Simulation summary

Compound; Space group; Case; Functional; Remark; Result
adsorbate-free CoSi2(111) cut to expose an intact Si-Co-Si sandwich layer; -; "Cl atom (in Cl3Ta; bonded to Ta) of reacted TaCl5 (split into Cl3Ta (on Co and Si), Cl (on Si) and Cl (on Co and Si)), surface coverage 0.91 nm⁻²"; RPBE ΔSCF on r2SCAN+rVV10 geometries; "not checked against measurements; other products may be lower"; Cl 2p3/2 XPS chemical shift (work function of the adsorbate-free surface added) from the average of the chemically distinct Cl atoms bonded to Ta in gas-phase TaCl5 -2.72 eV
borophosphosilicate glass (BPSG) with 3 B and 2 P atoms per 14 Si atoms (Si28B6P4O75 cell); -; one Ne atom, at the bottleneck window of one cell, a ring made up of 7 Si, 1 B, 3 P and 11 O, centered 2.42 Å from the nearest atom of the guest-free glass, shortest contact r(Ne···O) = 2.53 Å; r2SCAN on r2SCAN+rVV10 geometries; "not checked against measurements; the glass is a bond-switching model"; "bottleneck energy of the easiest permeation path through the glass, relative to the permeant in vacuum 0.23 eV; diffusion barrier (highest point on the lowest-barrier path through the glass, relative to the lowest-energy site) 0.29 eV"
CHF3 adsorbed on a bare TiSi2 (C54) (001) slab; -; non-dissociative adsorption, θ = 0.64 nm⁻²; optB88-vdW; "the thin slab distorts; the surface is metastable, as it has a lower form"; minimum F-Ti distance between adsorbate F and surface Ti 2.33 Å
reaction CH2NH2(a) → CH2NH(a) + H(a) on δ-Ni2Si(100), Ni termination, b < a < c axis convention; -; -; harmonic transition-state theory on RPBE//rev-vdW-DF2; -; "log10 k_fwd (s⁻¹) at 200 °C 4.7; log10 k_fwd (s⁻¹) at 300 °C 6.4; log10 k_fwd (s⁻¹) at 400 °C 7.5; lg(k_rev/s⁻¹) at 300 °C, site-normalised, unit coverages 7.0"
solid Ti(C10H21N3)(C5H5)2 (C10H21N3 has SMILES CC(C)N=C([N-]C(C)C)[N-]C(C)C); -; molecular solid, P21/c, 4 f.u. per primitive cell; PBE0-D4//rev-vdW-DF2; "the same calculation in rev-vdW-DF2 missed its lab check on differences between like compounds; the crystal's bond lengths may be wrong, to judge by measurements"; "static energy of sublimation ΔE_sub, phonons and molecular vibrations excluded 105.2 kJ mol⁻¹; enthalpy of sublimation at 298 K, estimated as the static sublimation energy minus 2RT 100.2 kJ mol⁻¹; dispersion component (D4) of the static energy of sublimation 118.2 kJ mol⁻¹"
interstitial fluorine in amorphous indium gallium zinc oxide (In:Ga:Zn = 5:1:3); -; fluoride site in the -1 state, F–cation distances 2.12 Å (In) and 2.12 Å (Zn), E_F at the CB edge, ref. ½F2; DD-PBE0; "a learned potential made the glass; not checked against measurements; one site in one model"; E_form, charge state -1 -3.77 eV
CH3I adsorbed on Co(0001); -; -; optB88-vdW//rev-vdW-DF2; the same calculation in rev-vdW-DF2 missed its lab check; "adsorbate binding energy (negative = attractive) -0.93 eV; E_f [CH4(g)/HI(g)/H2(g) reference] -0.30 eV"
gas-phase reaction Zr(NHiPr)(NMe2)3 → ZrH(NMe2)3 + HN=CMe2; -; -; ωB97M(2)//PBE0-D3(BJ); "not checked against measurements; the saddle lies below the separated products"; enthalpy of activation at 298 K (one step) 141.6 kJ mol⁻¹
amorphous Si3N4 surface with 4.3 NH2 nm⁻² and 4.3 NH nm⁻²; -; "reaction N-H* + MoO2Cl2 → N-MoO2Cl* + HCl at a full inhibitor layer of butyltrihydroxysilane (bound by Si(nBu)(OH)3 + NH2* → SiC4H11O3* + NH3; 3.4 per nm²), less one molecule per cell,, slab cell with a surface area of 1.16 nm²"; r2SCAN+rVV10; "not checked against measurements; an unconfirmed saddle; its edge-sharing tetrahedra may be unusually reactive; one patch of a glass that a learned potential made; the reference layer relaxed to a lower form; the slab has a lower form"; "transition-state level, with the zero of energy at the separated reactants -0.99 eV; barrier height measured from the adsorbed state 0.31 eV"
the reaction Ni(iPr-dad)2(g) + SiH3CH3(g) → NiSi(s) + 11/3 CH3CCH(g) + 2 CH3CN(g) + 2 HCN(g) + 23/3 H2(g); -; iPr-dad: 1,4-diisopropyl-1,4-diazabutadiene; r2SCAN+rVV10//rev-vdW-DF2; this method missed its lab check, putting depositions too far uphill; "reaction energy (electronic) 15.01 eV; thermodynamic driving force as ΔG of reaction at 200 °C, each gas at 1 bar 3.43 eV; thermodynamic driving force as ΔG of reaction at 300 °C, each gas at 1 bar 1.43 eV; thermodynamic driving force as ΔG of reaction at 400 °C, each gas at 1 bar -0.58 eV"
interstitial hydrogen in amorphous indium gallium zinc oxide (In:Ga:Zn = 1:3:2); -; 168-atom model no. 7; r2SCAN meta-GGA; "a learned potential made the glass; the activation energy is too high, to judge by measurements"; activation energy for long-range migration out of the deepest trap site, charge +1 1.11 eV
α-Al2O3; R-3c, no. 167; Si incorporated on the Al sublattice adjacent to H at an interstitial site, charge -1, spin 1/2, about C3 symmetry, nucleus: Al with 6 O at 1.78 to 1.99 Å, 3.94 Å from the atom with the most spin, mean of 3 alike; PBEsol on HSE06 geometries; -; "quadrupole coupling constant C_Q(²⁷Al) -5.67 MHz; Voronoi spin population of the atom 0.002 electrons"